First-principles data

We ran PBEsol on AlMnPtTi [F-43m, #216] and found that its Poisson's ratio (Hill average) is 0.279, its longitudinal speed of sound in a polycrystal is 5.945 km/s, its transverse speed of sound in a polycrystal is 3.291 km/s and its elastic Debye temperature is 459.8 K.
When ordered Hf₀.₅Ti₀.₅In₀.₅Al₀.₅ [I4/mmm, #139] is calculated with r2SCAN, the energy of formation is -0.3 eV/atom.
We ran PBEsol on the (10-10) surface of RuIr2Co2 [P-3m1] (9.2 Å film) and found that its net moment is 0.7 μB/atom.
We ran BLYP on ordered HfTa₀.₅Nb₀.₅C₂ [I4/mmm, #139] and found that its density of states within about 0.4 eV of the Fermi level is 0.285 states/eV per atom.